| Crystal | Symmetry | Functional | Result |
|---|---|---|---|
| VInTl2Cl6 | No. 2 | r2SCAN+U+rVV10 | largest local spin moment inside an integration sphere 1.76 Bohr magnetons |
| In2ZnCo3 | No. 123 | r2SCAN meta-GGA | largest local spin moment inside an integration sphere 1.50 Bohr magnetons |
| MnVF4 | P21/c | r2SCAN+U | largest local spin moment inside an integration sphere 4.25 Bohr magnetons; average spin splitting in the highest 1 eV of occupied states 0.006 eV; avg. spin splitting (CBM to CBM + 1 eV) 0.005 eV; energy of the lowest competing magnetic order relative to the lowest altermagnetic order 2.0 meV per magnetic atom |
| RhPtSr2O6 | No. 12 | r2SCAN meta-GGA | largest local spin moment inside an integration sphere 0.49 Bohr magnetons |